{"formula": "Mg3Ag3Zn2", "sg": "Immm", "case": "(100) surface, 6.7 Å film", "xc": "HSE06", "density of states N(E) averaged over approximately E_F ± 0.2 eV [states/eV per atom]": 0.256}
{"formula": "NbWB", "sg": "No. 63", "xc": "r2SCAN-L", "density of states N(E) averaged over approximately E_F ± 0.2 eV [states/eV per atom]": 0.320}
{"formula": "Au5Cu", "sg": "P4/mmm", "case": "(110) surface, 8.1 Å film", "xc": "OFR2", "density of states N(E) averaged over approximately E_F ± 0.2 eV [states/eV per atom]": 0.323}
{"formula": "La₂Mn₂O₃Se₂(100) slab", "sg": "No. 139", "case": "film thickness 6.0 Å", "xc": "PBEsol", "remark": "not the ground state", "density of states N(E) averaged over approximately E_F ± 0.2 eV [states/eV per atom]": 0.289, "spin polarization near the Fermi level [%]": -25.58, "highest spin magnetic moment among all atomic sites [μ_B]": 3.868}
{"formula": "Au₃Cu(100) slab", "sg": "No. 59", "case": "film thickness 11.6 Å", "xc": "TASK", "remark": "doubtful", "density of states N(E) averaged over approximately E_F ± 0.2 eV [states/eV per atom]": 0.270}
{"formula": "Ti3Zn2Ga", "sg": "Cmmm", "xc": "HSE06", "density of states N(E) averaged over approximately E_F ± 0.2 eV [states/eV per atom]": 0.655}
{"formula": "LaNiCuSi₂", "sg": "No. 119", "xc": "PBEsol", "density of states N(E) averaged over approximately E_F ± 0.2 eV [states/eV per atom]": 0.440}
{"formula": "SrPd4Bi2", "case": "(001) film, about 11 Å thick (on the ordered crystal's own axes), with Sn for the outermost Bi", "xc": "N12", "density of states N(E) averaged over approximately E_F ± 0.2 eV [states/eV per atom]": 0.594}
{"formula": "Hf₄NbC₂N₃(110) slab", "sg": "No. 107", "case": "film thickness 6.8 Å", "xc": "HSE06", "density of states N(E) averaged over approximately E_F ± 0.2 eV [states/eV per atom]": 0.219}
{"formula": "Sc₃BC₃(110) slab", "sg": "No. 123", "case": "film thickness 9.3 Å", "xc": "r2SCAN", "density of states N(E) averaged over approximately E_F ± 0.2 eV [states/eV per atom]": 0.157}
{"formula": "Au₂Ag(100) slab", "sg": "No. 63", "case": "film thickness 6.1 Å", "xc": "r2SCAN", "remark": "doubtful", "density of states N(E) averaged over approximately E_F ± 0.2 eV [states/eV per atom]": 0.310}
{"formula": "BaMg2AgSi", "sg": "I4mm", "xc": "r2SCAN", "density of states N(E) averaged over approximately E_F ± 0.2 eV [states/eV per atom]": 0.419}
{"formula": "ZrCoCu₂(100) slab", "sg": "No. 139", "case": "film thickness 5.4 Å", "xc": "HSE06", "density of states N(E) averaged over approximately E_F ± 0.2 eV [states/eV per atom]": 0.307, "spin polarization near the Fermi level [%]": -29.41, "highest spin magnetic moment among all atomic sites [μ_B]": 1.920}
{"formula": "Hf2ZrVN4", "sg": "R3m", "case": "(11-20) surface, 7.9 Å film", "xc": "PBEsol", "density of states N(E) averaged over approximately E_F ± 0.2 eV [states/eV per atom]": 0.551}
{"formula": "Sc₂RhPd(110) slab", "sg": "No. 123", "case": "film thickness 9.0 Å", "xc": "HSE06", "density of states N(E) averaged over approximately E_F ± 0.2 eV [states/eV per atom]": 0.576}
{"formula": "VSn₃SSe₇", "sg": "No. 6", "case": "isolated sheet, 2L", "xc": "LDA", "density of states N(E) averaged over approximately E_F ± 0.2 eV [states/eV per atom]": 0.330, "spin polarization near the Fermi level [%]": 65.23, "highest spin magnetic moment among all atomic sites [μ_B]": 1.027}
{"formula": "Co5Pd", "sg": "P4/mmm", "xc": "AM05", "density of states N(E) averaged over approximately E_F ± 0.2 eV [states/eV per atom]": 1.135, "spin polarization near the Fermi level [%]": -71.54, "highest spin magnetic moment among all atomic sites [μ_B]": 1.692}
{"formula": "Ta₃Au₂", "sg": "No. 139", "xc": "LDA", "density of states N(E) averaged over approximately E_F ± 0.2 eV [states/eV per atom]": 0.622}
{"formula": "Y₂Cu₆Al(10-10) slab", "sg": "No. 164", "case": "film thickness 13.9 Å", "xc": "HSE06", "remark": "doubtful", "density of states N(E) averaged over approximately E_F ± 0.2 eV [states/eV per atom]": 0.452}
{"formula": "Ti2CoIn", "sg": "C2/m", "case": "(100) surface, 18.5 Å film", "xc": "HSEsol", "density of states N(E) averaged over approximately E_F ± 0.2 eV [states/eV per atom]": 0.510}
{"formula": "CsMoTeO₆", "sg": "No. 149", "xc": "PBEsol", "density of states N(E) averaged over approximately E_F ± 0.2 eV [states/eV per atom]": 0.182, "Hill shear modulus [GPa]": 19.89, "E_Hill [GPa]": 52.42, "elastic tensor component C11 [GPa]": 149.0, "elastic tensor component C12 [GPa]": 86.63, "elastic tensor component C13 [GPa]": 15.35}
{"formula": "silver(II,III) oxide", "case": "film, in (010) orientation,, thickness ≈ 9 Å, S substituted for the outermost O", "xc": "PBEsol", "density of states N(E) averaged over approximately E_F ± 0.2 eV [states/eV per atom]": 0.420}
{"formula": "Ti2PtAl3", "sg": "Cmmm", "xc": "r2SCAN+SOC", "density of states N(E) averaged over approximately E_F ± 0.2 eV [states/eV per atom]": 0.612}
{"formula": "MnAl₆Si₂", "sg": "No. 189", "xc": "HSE06", "density of states N(E) averaged over approximately E_F ± 0.2 eV [states/eV per atom]": 0.225}
{"formula": "MnFe₃Co(010) slab", "sg": "No. 8", "case": "film thickness 3.9 Å", "xc": "PBEsol", "density of states N(E) averaged over approximately E_F ± 0.2 eV [states/eV per atom]": 1.379, "spin polarization near the Fermi level [%]": -12.93, "highest spin magnetic moment among all atomic sites [μ_B]": 2.612}
{"formula": "Sc4GaC2Bi", "sg": "P-6m2", "xc": "BEEF-vdW", "density of states N(E) averaged over approximately E_F ± 0.2 eV [states/eV per atom]": 0.353}
{"formula": "CoPdSn₂(10-10) slab", "sg": "No. 164", "case": "film thickness 13.6 Å", "xc": "r2SCAN", "density of states N(E) averaged over approximately E_F ± 0.2 eV [states/eV per atom]": 0.515}
{"formula": "Nb₂Co₃Cu(010) slab", "sg": "No. 40", "case": "film thickness 4.1 Å", "xc": "PBEsol", "density of states N(E) averaged over approximately E_F ± 0.2 eV [states/eV per atom]": 1.203, "spin polarization near the Fermi level [%]": -9.91, "highest spin magnetic moment among all atomic sites [μ_B]": 1.068}
{"formula": "Ni₃AsS", "sg": "No. 26", "xc": "optB88-vdW", "density of states N(E) averaged over approximately E_F ± 0.2 eV [states/eV per atom]": 0.710}
{"formula": "NbNi₂(001) slab", "sg": "No. 139", "case": "film thickness 7.8 Å", "xc": "HSEsol", "density of states N(E) averaged over approximately E_F ± 0.2 eV [states/eV per atom]": 0.722}
{"formula": "YIrGa", "sg": "Pnma", "case": "(001) surface, 11.5 Å film", "xc": "PBEsol", "density of states N(E) averaged over approximately E_F ± 0.2 eV [states/eV per atom]": 0.653}
{"formula": "BaCuSn₃", "sg": "No. 107", "xc": "vdW-DF2", "density of states N(E) averaged over approximately E_F ± 0.2 eV [states/eV per atom]": 0.277}